Simulation summary

trigonal F2 O6 P2 Ti1 (space group No. 147) by HSE06 => theoretical 1L band gap 5.09 eV
monoclinic Ba4 Pd1 Rh1 (space group No. 15) by r2SCAN+rVV10 => theoretical 1L band gap 0.00 eV
orthorhombic Cl2 Fe1 In1 O2 (space group No. 25) by r2SCAN+U+rVV10 => theoretical 1L band gap 2.60 eV, theoretical monolayer direct band gap 2.60 eV
orthorhombic Ge1 Se3 Te1 Zr1 (space group No. 36) by HSE06 => theoretical 1L band gap 1.47 eV